Task: estimate the LAK on r²SCAN geometries result for a Ga atom (bonded to 4 O; 3.84 Å from the defect) at an O vacancy (charge +2; the missing O was bonded to 2 Ga and 1 Zn; nearest metals Zn at 1.9 Å, Ga at 2.1 Å, Ga at 2.7 Å, In at 3.6 Å and Ga at 3.8 Å) in InGaZnO<sub>4</sub> (amorphous) (remark: such values missed their lab check; a learned potential made the glass; includes a lasting rearrangement of the glass).
Answer: C_Q(⁷¹Ga) 12.9 MHz